First-principles data

formula & case & functional & remark & result \\
\hline
Nb(110) with a terrace Br coverage of 3.3 nm⁻² & etch step *NbBr + *Br → NbBr2(g) (the Nb is an adatom, and takes Br from the terrace), 1.23 nm² cell & r2SCAN+rVV10 & not checked against measurements; the open-shell product is less sure & reaction energy (to the separated products) 5.38 eV; desorption energy of the gaseous product 5.52 eV \\
amorphous Al$_2$O$_3$ with 7.2×10¹⁴ OH/cm² & reaction SiH4 → SiH3* + H*, 1.11 nm² cell & ωB97M-V//r2SCAN+rVV10 & not checked against measurements; one patch of a glass that a learned potential made; the slab has a lower form & reaction energy (from the separated reactants to the adsorbed products, with the surface annealed) 0.09 eV \\
CO$_2$* ⟶ CO* + O* at the Ni-terminated (100) facet of δ-phase Ni$_2$Si (lattice constants b < a < c) & - & optB88-vdW//rev-vdW-DF2 & not checked against measurements & reaction energy (each species adsorbed separately) -1.00 eV \\
cleavage of adsorbed CH$_3$C(CH$_2$)CH$_2$ into a surface-bound trimethylenemethane ligand and one hydrogen adatom on Ru(0001) & tmm: trimethylenemethane & rev-vdW-DF2 & not checked against measurements & reaction energy (each species adsorbed separately) -0.48 eV \\
hydrogenated amorphous silicon carbonitride (a-SiCN:H, 21 at.% H, Si$_{46}$N$_{32}$C$_{26}$H$_{28}$ cell) & reaction Si-N + H2O → Si-OH + H-N of one molecule with one Si-N bond, lowest found in a search over such bonds & rev-vdW-DF2 on r2SCAN+rVV10 geometries & the same calculation in r2SCAN+rVV10 missed its lab check on reaction energies; the glass is a bond-switching model; this glass's gap and easiest reactions may be those of defects & reaction energy (from the free gas and the empty glass, negative if favourable) -1.59 eV \\
reaction MoF5* + Si* → MoF4* + SiF* on Si-terminated hexagonal MoSi2(10-11) & - & r2SCAN+rVV10//rev-vdW-DF2 & this method puts whole depositions too far uphill; the surface itself rearranges & reaction energy (each species adsorbed separately) -0.42 eV \\
bare TiN(100) & reaction NMe3 → C3H8N* + H* (by C-H scission, with the H going to the surface's N; NMe3 = trimethylamine), 1.16 nm² cell & rev-vdW-DF2//r2SCAN+rVV10 & not checked against measurements & reaction energy (from the separated reactants to the adsorbed products) 0.48 eV \\
the reaction CH3NH2* → CH3NH* + H* on Mo(111) & - & rev-vdW-DF2 & not checked against measurements & reaction energy (each species adsorbed separately) -0.67 eV \\
amorphous Si3N4 with 4.3 NH2 and 4.3 NH per nm² & reaction N-H* + HfCp2Me2 → N-Hf(C5H5)Me2* + CpH (HfCp2Me2 = bis(cyclopentadienyl)dimethylhafnium), 1.16 nm² cell & r2SCAN+rVV10 & not checked against measurements; its edge-sharing tetrahedra may be unusually reactive; one patch of a glass that a learned potential made; the slab has a lower form & reaction energy (from the separated reactants to the adsorbed products) 0.17 eV; reaction energy (from the separated reactants to the separated products) 0.52 eV; desorption energy of the gaseous product 0.35 eV \\
dissociation step *CHCHCHCHC → *CHCHCH + *CHC on the (110) facet of NiAl terminated by both Al and Ni & - & RPBE//rev-vdW-DF2 & not checked against measurements & reaction energy (each species adsorbed separately) 0.95 eV \\
amorphous HfO$_2$ with 6.7×10¹⁴ OH/cm² & reaction Ru(PhEt)(Et-chd) → Ru(PhEt)* + Et-chd (Ru(PhEt)(Et-chd) = (1-ethyl-1,4-cyclohexadiene)(ethylbenzene)ruthenium), 1.19 nm² cell & HSE06-D3(BJ)//r2SCAN+rVV10 & not checked against measurements; one patch of a glass that a learned potential made & reaction energy (from the separated reactants to the adsorbed products) 0.07 eV; reaction energy (from the separated reactants to the separated products) 1.05 eV; desorption energy of the gaseous product 0.98 eV \\
the reaction CHCH(C)O* → CHCHO* + C* on Ir(211) & - & rev-vdW-DF2 & not checked against measurements & reaction energy (each species adsorbed separately) -0.68 eV \\
the reaction cyclo[C(CH3)(SiCl2)CHCHCHCH]* → (MeCp)* + SiCl2* on Si-terminated ZrSi2(021) (axes c < a < b) & - & RPBE//rev-vdW-DF2 & not checked against measurements & reaction energy (each species adsorbed separately) -0.84 eV \\
Si(001)-2x1:H & reaction SiH2(g) + H* → SiH3* (insertion in a surface bond) at a surface Si atom, 2.36 nm² cell & RPBE//r2SCAN+rVV10 & not checked against measurements; a structure isn't fully relaxed & reaction energy (from the separated reactants to the product) -2.47 eV \\
the reaction SiN* → N* + Si* on Al-terminated θ-CuAl2(001) & - & RPBE//rev-vdW-DF2 & not checked against measurements & reaction energy (each species adsorbed separately) -1.04 eV \\
reaction Ni(iPr-amd)* → Ni* + iPr-amd* on Si-terminated NiSi2(111) & iPr-amd: N,N'-diisopropylacetamidinate & rev-vdW-DF2 & this method puts whole depositions too far uphill & reaction energy (each species adsorbed separately) 0.51 eV \\
a-SiOCN containing 11 at.% H (Si$_{40}$O$_{40}$N$_{18}$C$_{10}$H$_{14}$ cell) & reaction Si-C + HF → Si-F + H-C of one molecule with one Si-C bond, at one 1.88 Å bond picked as typical, with the attacked Si bonded to 2 O, 1 N and 1 C, and the leaving C to 2 H and 2 Si at angles of 106°, 106° and 129° to the bond & PBE0-D3(BJ) on r2SCAN+rVV10 geometries & the same calculation in r2SCAN+rVV10 missed its lab check on reaction energies; the glass is a bond-switching model & reaction energy (from the free gas and the empty glass, negative if favourable) -0.36 eV \\
the reaction SiHCl3* → SiHCl2* + Cl* on Si-terminated PtSi(011) (axes b < a < c) & - & r2SCAN+rVV10//rev-vdW-DF2 & not checked against measurements & reaction energy (each species adsorbed separately) -1.63 eV \\
dissociation step *CH$_2$CH → *CH$_2$ + *CH on the (111) facet of NiSi terminated by both Ni and Si & - & RPBE//rev-vdW-DF2 & not checked against measurements & reaction energy (each species adsorbed separately) 0.48 eV \\
amorphous SiO$_2$ with 4.1 × 10¹⁴ F atoms/cm² & reaction F* + HfCp(NMe2)3 → NMe2* + Hf(C5H5)F(NMe2)2 (HfCp(NMe2)3 = (cyclopentadienyl)tris(dimethylamido)hafnium), 1.45 nm² cell & optB88-vdW//r2SCAN+rVV10 & not checked against measurements; one patch of a glass that a learned potential made; the slab has a lower form & reaction energy (from the separated reactants to the adsorbed products) -1.50 eV; reaction energy (from the separated reactants to the separated products) -0.67 eV; desorption energy of the gaseous product 0.83 eV \\
bare RuO2(110) & reaction aniline → C6H6N* + H* (by C-H scission), 1.18 nm² cell & RPBE//r2SCAN+rVV10 & not checked against measurements; its electronic state is in doubt; r2SCAN+rVV10's magnetism here may be an artefact & reaction energy (from the separated reactants to the adsorbed products) -0.74 eV \\
amorphous TiO$_2$ with 4.1×10¹⁴ OH/cm² & reaction Ru(tmm)(CO)3 → Ru(tmm)(CO)2* + CO (Ru(tmm)(CO)3 = tricarbonyl(trimethylenemethane)ruthenium) at a full inhibitor layer of acetic acid (bound by AcOH + OH* → C2H3O2* + H2O; 4.1 per nm²), 1.46 nm² cell & HSE06-D3(BJ)//r2SCAN+rVV10 & not checked against measurements; one patch of a glass that a learned potential made & reaction energy (from the separated reactants to the adsorbed products) 0.64 eV; reaction energy (from the separated reactants to the separated products) 0.81 eV \\
the reaction Co(CO)* → Co* + CO* on Al/Co-terminated CoAl(110) & - & r2SCAN+rVV10//rev-vdW-DF2 & this method puts whole depositions too far uphill; the energy of spin polarization is rev-vdW-DF2's; the program warned about an electronic state; the slab's lower magnetic state isn't used & reaction energy (each species adsorbed separately) -0.50 eV \\
surface reaction NbCl$_5$_ads + Si_ads → NbCl$_4$_ads + SiCl_ads on Si-terminated NbSi$_2$(10$\bar{1}$2) & - & rev-vdW-DF2 & this method puts whole depositions too far uphill & reaction energy (each species adsorbed separately) -0.55 eV \\